Computed values

At the r2SCAN+rVV10 level, Ruddlesden-Popper Sr2TiO4 ((001) film clamped to the lattice of SrMoO3, space group Fmm2) (remark: not checked against measurements) shows a calculated band gap of 2.33 eV.

According to PBEsol on rescaled r2SCAN geometries (VASP), lead occupying the silicon site at a fault with the (4,1) stacking sequence on the (0001) plane of hexagonal silicon carbide (#186) (4H crystal, Zhdanov numbers ordered toward the Si face, Q = 0, vs. the same defect on a hexagonal bulk site) (remark: not checked against measurements) has a site energy (0.3 Å from the fault's middle towards the cation face, in cubic stacking) of 0.045 eV, a site energy (2.2 Å from the fault's middle towards the anion face, in cubic stacking) of 0.043 eV and a site energy (2.8 Å from the fault's middle towards the cation face, in hexagonal stacking) of -0.002 eV.

According to a collision-limit estimate on ωB97M(2)//PBE0-D3(BJ), the gas-phase reaction Se(OH)2 → Se(OH) + OH (remark: not checked against measurements) has a log10 of an upper bound on the high-pressure rate constant in s⁻¹ (200 °C) of -14.3, a log10 of an upper bound on the high-pressure rate constant in s⁻¹ (300 °C) of -8.7 and a log10 of an upper bound on the high-pressure rate constant in s⁻¹ (400 °C) of -4.8.

According to r2SCAN meta-GGA, a Ga atom (bonded to 5 O; 2.04 Å from the defect) at an O vacancy (charge +2; the missing O was bonded to 3 In and 1 Ga; nearest metals Ga at 2.0 Å, In at 2.3 Å, In at 2.5 Å, In at 2.7 Å and In at 3.3 Å) in indium gallium oxide (amorphous, 1 In per 1 Ga) (remark: such values missed their lab check; a learned potential made the glass) has a quadrupole coupling C_Q of ⁷¹Ga of -23.6 MHz and a field-gradient asymmetry η of 0.08.

At the B3LYP-D4/C-PCM level, the aqueous cleavage of the Si-O bond of Si(OH)3-OAl(OH)3⁻ (a cluster model of a silicate of Al) by water (associative reaction in pure water with 3 more waters included explicitly) (remark: this method missed its lab check; the metal has fewer neighbors than in many solids, so may react far more easily than its film; the metal may hold too few waters; forms with a further bridge, which can be much lower, were left out) shows a Gibbs energy rise at 25 °C (between the two points that set ωB97M-V's barrier) of 119.4 kJ/mol.

According to ωB97X-D3(BJ), gaseous Si(nPr)(OMe)⁻ (doublet, anion of: methoxo(propyl)silicon) has a Si-C distance (center to ligand) of 1.950 Å, a Si-O distance of 1.752 Å and a C-Si-O angle of 93 degrees.

According to harmonic transition-state theory on r2SCAN+rVV10//rev-vdW-DF2, the reaction CCHCHCC* → CCHCHC* + C* on Ru(0001) (remark: the same calculation in rev-vdW-DF2 missed its lab check on barriers) has a log10 of the forward rate constant in s⁻¹ (200 °C) of 1.3, a log10 of the forward rate constant in s⁻¹ (300 °C) of 3.3, a log10 of the forward rate constant in s⁻¹ (400 °C) of 4.7 and a log10 of the backward rate constant in s⁻¹ (300 °C, per site at unit coverages) of -2.8.

At the HSE06 hybrid DFT level, wurtzite AlN with Y on 8.33% of the cation sites, with the dopants confined to every second basal plane (stress-free, Al44Y4N48 cell) shows a longitudinal sound speed along c at open circuit of 10.22 km/s.

According to HSE06 hybrid DFT, substitutional Sn on the Hf site (Sn$_{\mathrm{Hf}}$) in m-hafnium oxide (net spin moment: 1 μB for charge +1, 0 μB for charge 0) has a mass-weighted displacement ΔQ between the charge states (+1/0) of 3.10 amu^½ Å and a largest displacement of an atom between the charge states (+1/0) of 0.15 Å.

At the r2SCAN ΔSCF on r2SCAN+rVV10 geometries level, a surface O atom (bonded to Si, and to Ga of the adsorbate; accepting an H bond from O; 0.3 Å below the adsorbate-free surface's top heavy atom) beside the adsorbed product of the step O-GaMe2* + O3 → O-GaMe(CH2-OOOH)* (earlier: GaMe3 binds at O-H and loses Me as CH4) on α-cristobalite SiO$_{2}$(101) slab with single (Q3) silanols at a coverage of 4.9 nm⁻² (adsorbate coverage of 0.61 per nm²) (remark: its lab check passed, but had no case like this; the product may have lower forms) shows a core-level O 1s binding energy (from the vacuum level of the adsorbate-free surface, calibrated to one measured line) of 536.86 eV, a core-level O 1s binding-energy shift (relative to the substrate's own line) of -1.11 eV, an initial-state part of the O 1s shift (relative to the substrate's own line) of -0.62 eV and a final-state (screening) part of the O 1s shift (relative to the substrate's own line) of -0.49 eV.

According to r2SCAN-D4/SMD//B3LYP-D4 with 12 explicit outer waters, the aqueous equilibrium [MoO2(OH)2(H2O)] + C6H6O ⇌ [MoO2(C6H5O)(OH)(H2O)2] (ligand, in any protonation state: phenolate) (remark: not checked against measurements, and ωB97M-V/SMD's mean absolute error on binding constants is 1.8 log units) has a log10 of the equilibrium constant at 25 °C of 2.3.

At the B3LYP-D4/C-PCM level, the second intermediate in the aqueous cleavage of the Si-N bond of Si(NH2)3-NHSi(OH)3 (a cluster model of silicon nitride) by water (3 further explicit waters, in pure water, associative path; at this point: adduct) shows a Si-N distance (bond to the leaving group) of 2.012 Å, a Si-O distance (new bond) of 1.669 Å and an angle between the new bond and the bond to the leaving group of 92 degrees.

At the rev-vdW-DF2 level, the reaction Mo((CH3)3CN)2(N(CH3)2)2(g) + Si2H6(g) → MoSi2(s) + (CH3)3CNH2(g) + CH3C(CH2)CH3(g) + 2 CH3NCH2(g) + 2 H2(g) + NH3(g) (remark: this method missed its lab check, putting depositions too far uphill) shows an electronic reaction energy of -0.34 eV, a reaction free energy with each gas at 1 bar (200 °C) of -3.70 eV, a reaction free energy with each gas at 1 bar (300 °C) of -4.37 eV and a reaction free energy with each gas at 1 bar (400 °C) of -5.03 eV.

According to DFT (PBEsol), zinc blende GaN with Zn on 4.17% of the cation sites and Ta on 2.08% of the cation sites (stress-free, one quasi-random Ga45Zn2TaN48 cell) (remark: not checked against measurements) has an energy relative to the wurtzite phase of 20.2 meV per formula unit.

According to rev-vdW-DF2, gaseous Sn2C6H20O2, the dimer of Sn(Me)3(OH) (from the crystal with space group P21, an ordered model of a disordered crystal) has a dipole moment of 5.89 D and a lowest harmonic wavenumber of 29 cm-1.

At the optB88-vdW//rev-vdW-DF2 level, the reaction cyclo[CH2CHCHCHCHCH]* → C6H6* + H* on Si-terminated TiSi(210) (axes b < c < a) (remark: the same calculation in rev-vdW-DF2 missed its lab check) shows an activation barrier from the adsorbed reactant of 0.39 eV.